First-principles data

* a-SiO2-MgO-Al2O3 (34.4 mol% MgO and 4.2 mol% Al2O3, balance SiO2): r2SCAN (remark: a learned potential made the glass) low-frequency dielectric constant 6.27